Calculated properties

Crystal	Space group	System	Theory	Remark	Result
orthorhombic zinc tin nitride	Pna2<sub>1</sub>	-	hybrid DFT (HSE06)	-	computed smallest direct gap 1.34 eV; computed band gap with SOC 1.34 eV
Mg31SnTe24S8	Cmm2	-	HSEsol	-	formation energy from the elements -1.09 eV per atom
La<sub>10</sub>Bi<sub>8</sub>O<sub>27</sub>	P1	-	hybrid DFT (HSE06)	-	computed smallest direct gap 2.23 eV
SrIr<sub>2</sub>BeB	Fdd2	neutral Vac<sub>Sr</sub>, Sr-rich	DFT (r2SCAN)	-	energy of formation 4.28 eV
Mg35P	P-6m2	-	DFT (r2SCAN)	-	formation energy from the elements 0.00 eV per atom
Ag<sub>3</sub>Cd<sub>2</sub>Al<sub>3</sub>	P3m1	-	DFT (r2SCAN)	-	cell volume per atom 17.7 Å³ per atom
Li<sub>3</sub>SiSe<sub>4</sub>(1-10) slab	P-1	-	r2SCAN+rVV10	-	γ<sub>surf</sub> 0.26 J m-2
Pb3HfO8	P-421m	-	DFT (r2SCAN)	-	bulk modulus B<sub>0</sub> 164 GPa
zinc hydride	I-42d	-	DFT (r2SCAN)	-	density 3.11 g/cc; signed distance to the hull of all other phases (positive above) 65 meV atom⁻¹; cohesive energy of the solid 1.98 eV per atom
barium metatantalate	Pbam	-	DFT (r2SCAN)	-	magnetization M 0.00 μ_B/atom
LaAcO2S	P3m1	-	r2SCAN+rVV10	-	density 6.88 g/cc; cohesive energy of the solid 6.83 eV per atom
Mg<sub>4</sub>Ni<sub>4</sub>RuRh<sub>3</sub>In<sub>4</sub>(110) slab	P-43m	-	RPBE	-	RPBE molecular adsorption energy of N<sub>2</sub> -0.82 eV
NaNiP<sub>2</sub>	C2/c	-	DFT (r2SCAN)	-	magnetization M 0.00 μ_B/atom
Ta<sub>29</sub>AsN<sub>50</sub>	Cm	-	DFT (r2SCAN)	-	bulk modulus B<sub>0</sub> 241 GPa
ScCu<sub>4</sub>As<sub>2</sub>	P4<sub>2</sub>/mnm	-	DFT (r2SCAN)	-	formation energy from the elements -0.41 eV per atom
Ga<sub>9</sub>Ge<sub>2</sub>BiAs<sub>6</sub>(010) slab	Imm2	-	DFT (r2SCAN)	on the GaAs side of (010), O next to Ga, H to As	kinetic barrier to dissociation of surface-bound H<sub>2</sub>O with the r2SCAN meta-GGA 0.95 eV; r2SCAN energy of H<sub>2</sub>O fragments coadsorbed on neighboring sites -0.41 eV
SrTi2O5	Cmcm	-	DFT (r2SCAN)	-	optical permittivity ε<sub>opt</sub> 4.22; lowest zone-centre optical mode frequency 57 cm-1; highest Γ-point phonon frequency including LO–TO splitting 892 cm-1
Fe9Al2B9	Cmcm	(010) surface	DFT (r2SCAN)	-	electron work function 4.05 eV
InAlO3	R-3	-	evGW0	-	computed electronic band gap 5.32 eV
FeTi<sub>4</sub>Ge<sub>3</sub>O<sub>16</sub>	Pmmm	-	r2SCAN+U	-	density 4.99 g/cc; signed distance to the hull of all other phases (positive above) 46 meV atom⁻¹; Fermi-level density of states 0.09 per eV per atom
CsLi<sub>3</sub>Ba<sub>4</sub>As<sub>3</sub>	P-6m2	-	r2SCAN+rVV10	-	cell volume per atom 36.1 Å³ per atom
YCuO<sub>2</sub>	Pmmn	-	r2SCAN+U	-	density 5.77 g/cc; signed distance to the hull of all other phases (positive above) 157 meV atom⁻¹
Ag4(SO4)Te	P213	-	DFT (r2SCAN)	-	density 6.51 g/cc; signed distance to the hull of all other phases (positive above) -13 meV atom⁻¹; cohesive energy of the solid 3.56 eV per atom
FePd<sub>3</sub>Pb	I4/mmm	-	DFT (r2SCAN)	-	density 11.40 g/cc; signed distance to the hull of all other phases (positive above) 45 meV atom⁻¹; cohesive energy of the solid 4.15 eV per atom; Fermi-level density of states 0.50 per eV per atom